{"formula": "4H-carborundum", "case": "complex formed by a H interstitial defect and a substitutional vanadium impurity at the Si site, Si(h) site, total magnetization 2 μ_B (q = 0) and 1 μ_B (q = -1), metastable structure at q = 0", "xc": "DD-r2SCAN", "remark": "a lower electronic state was found; such values missed their lab check", "reorganization energy in charge state 0, from the optimized geometry of charge state -1 [eV]": 1.73, "reorganization energy in charge state -1, from the optimized geometry of charge state 0 [eV]": 1.49}
{"formula": "an Al vacancy near the interface of SiO2 on the polar faces of Al0.25Ga0.75N", "case": "5.9 Å into the Al0.25Ga0.75N from interface 1, the metal face, (0001), of Al0.25Ga0.75N against SiO2, at a site bonded to 4 N", "xc": "TASK", "remark": "one site in one model; one charge is only metastable; the defect moves or rebonds away from this site; includes a wider rearrangement of the stack; not converged with the cell's size; an unsure charge correction; the same calculation in HSE06 missed its lab check", "(+4/+3) charge transition level above the VBM of Al₀.₂₅Ga₀.₇₅N [eV]": -0.36}
{"formula": "amorphous In-Ga-O with In:Ga = 1:1", "case": "O atom (bonded to 2 In and 1 Ga; 3.22 Å from the defect) at an O vacancy (charge 0; the missing O was bonded to 2 In and 1 Ga; nearest metals Ga at 1.6 Å, In at 2.0 Å, In at 2.3 Å, In at 3.6 Å and In at 3.7 Å)", "xc": "HSE06 on r2SCAN geometries", "remark": "such values missed their lab check; a learned potential made the glass", "nuclear quadrupole coupling constant C_Q of ¹⁷O [MHz]": 4.07}
{"formula": "reaction [Hf(H₃SiO₄)(OH)(H₂O)₅]²⁺ ⇌ [Hf(H₃SiO₄)(OH)₂(H₂O)₃]⁺ + H₂O + H⁺ in aqueous solution", "case": "ligand, in any protonation state: silicate", "xc": "r2SCAN-D4/SMD//B3LYP-D4 with no outer waters and a literature proton hydration energy", "remark": "the same calculation in ωB97M-V/SMD missed its lab check; the method's mean absolute error on like measurements is 4.0 log units", "−log Ka at 25 °C": -2.4}
{"formula": "hexagonal lanthanum(III) oxide", "sg": "P3̄m1", "case": "N_O–Al_La complex, charge -1, at a 4-fold site of O, C1 but nearly Cs symmetry, local vibrational mode: the 3rd highest of 4", "xc": "DFT (r2SCAN)", "proportion of the vibrational mode's kinetic energy localised on the aluminum of the defect": 0.38, "mode kinetic energy fraction on O at 1.82 Å from the defect Al atom (higher value of 2 such neighbors)": 0.35, "fractional contribution to the mode's kinetic energy from the smaller contributor of 2 oxygen atoms 1.82 Å from the defect's aluminum": 0.14, "angle between the c axis and the displacement of the defect Al atom [degrees]": 86}
{"formula": "near-interfacial V_O in an amorphous HfO₂/Al₂O₃ bilayer, both layers amorphous", "case": "site in the amorphous HfO₂ film, 0.9 Å off interface 1, bonds to 1 aluminum and 2 hafnium", "xc": "HISS", "remark": "one site in one model; shallow levels aren't counted; the defect moves or rebonds away from this site; a lower structure may be missing", "equilibrium trap charge state with EF at Ev of a-HfO₂ [e]": 2, "stable charge state at the CBM of amorphous HfO₂ [e]": 0.00}
{"formula": "Si(100)-(2×1), with one OH and one H on each dimer, and every OH on the same side of the row", "case": "reacted HI (split into I (on Si) and H (on Si)), coverage 0.85 per nm²", "xc": "r2SCAN on r2SCAN+rVV10 geometries", "remark": "the surface is metastable, as it has a lower form; other products may be lower", "adsorbate-induced vacuum level shift relative to the adsorbate-free surface [eV]": 0.35}
{"formula": "cobalt disilicide", "sg": "Fm3̄m", "case": "Fᵢ defect, lowest-energy site, F referenced to gas-phase F₂", "xc": "r2SCAN+rVV10 on rescaled r2SCAN geometries", "remark": "not checked against measurements", "dissolution energy neglecting zero-point vibrations [eV]": -0.80, "solution energy with zero-point vibrational energy (ZPVE) evaluated at the r2SCAN level [eV]": -0.78}
{"formula": "bare In0.5Ga0.5As(110)", "case": "C atom (bonded to 3 H and N; one of 2 alike) of intact adsorbed SiMe3(NMe2), coverage 0.69 per nm²", "xc": "r2SCAN ΔSCF on r2SCAN+rVV10 geometries", "remark": "not checked against measurements; the alloy is an ordered stand-in", "EB(C 1s) − EB(C 1s of C bonded to 3 H and one N in SiMe3(NMe2) gas) [eV]": -0.61, "initial-state contribution to the C 1s core-level shift relative to C bonded to 3 H and N in gas-phase SiMe3(NMe2) [eV]": 1.24, "C 1s final-state shift relative to C bonded to 3 H and N in gas-phase DMATMS [eV]": -1.85}
{"formula": "fluorinated In₂O₃(111) surface of the bixbyite phase at a F coverage of 3.4 nm⁻²", "case": "reaction In(tfac)2* + F* → In vacancy + InF(tfac)2(g) (tfac = trifluoroacetylacetonate) at a top In atom (originally bonded to 3 O and 3 F), 1.78 nm² surface cell", "xc": "RPBE//r2SCAN+rVV10", "remark": "not checked against measurements; a state may be metastable", "desorption energy (E_des) of the etch product [eV]": 0.69}
{"formula": "bilayer of PtSSe (Se-Pt-S from the bottom) on HfS₂ in AbC AcB stacking", "case": "site letters run upward, cations lowercase and anions uppercase, layers constrained to equal in-plane lattice constants", "xc": "optB86b-vdW", "remark": "not checked against measurements", "E_VBM − E_vac (top side) [eV]": -6.514, "vacuum-aligned CBM (top-side vacuum reference) [eV]": -6.024}
{"formula": "breaking of the Si-O bond in a cluster model of SiO₂, Si(OSiH₃)F₂-OSiH₃, on reaction with OH⁻ in the aqueous phase", "case": "no additional explicit H2O molecules, 1 mol/L etchant, associative route", "xc": "r2SCAN-D4/SMD//B3LYP-D4", "remark": "this method missed its lab check; the change with temperature is unreliable; with so few waters the barrier may be far off", "log10 of the per-bond transition state theory rate in s⁻¹ at 80 °C in 1 M etchant": 2.9}
{"formula": "solid Au(C9H18N2)(hmds) (C9H18N2 has SMILES CC(C)N1[C-]=[N+](C(C)C)CC1)", "case": "2 formula units per primitive cell of the C2/c molecular crystal", "xc": "r2SCAN+rVV10//rev-vdW-DF2", "remark": "the same calculation in rev-vdW-DF2 missed its lab check on differences between like compounds", "solid-to-gas enthalpy change at 298 K [kJ mol⁻¹]": 146.6}
{"formula": "solid Os(C20H28) (C20H28 has SMILES CC(C)(C)C([c-]1cccc1)C([c-]1cccc1)C(C)(C)C)", "case": "molecular crystal, space group Pbca, 8 formula units per primitive cell, hypothetical packing copied from the Ru analogue", "xc": "rev-vdW-DF2", "ρ_calc [g/cm^3]": 1.887, "minimum cell length [angstrom]": 8.601, "second-largest lattice constant [angstrom]": 15.273, "longest unit-cell edge [angstrom]": 24.585}
{"formula": "Mo(110) (clean)", "case": "band of the skeletal bend at CH bonded to two C and Co (mixed with the antisymmetric Co-C stretch of CH bonded to two C and Co; 2 modes per cell) at the reacting site after the step CoCp(CO)2 → Co(C5H5)(CO)* + CO*, cell area 1.1 nm²", "xc": "rev-vdW-DF2", "remark": "such values missed their lab check in r2SCAN+rVV10; the product may have lower forms", "harmonic freq. (intensity-weighted avg.) [cm^-1]": 567}
{"formula": "perovskite SrZrO3 with 1 Sr for Zr and 1 O vacancy in 8 formula units", "case": "lowest arrangement found, stress-free, space group P1, pseudocubic axes a ≤ b ≤ c", "xc": "PBEsol on r2SCAN+rVV10 geometries", "remark": "not checked against measurements", "mean Born effective charge Z*aa of O [e]": -2.65, "mean Born charge of oxygen in the b direction [e]": -2.69, "average dynamical effective charge of oxygen in the c direction [e]": -2.69}